HSE06@PBE predicts that a two-dimensional structure of ordered Sb2Se1.5Te1.5 has a theoretical direct band gap of 1.280 eV.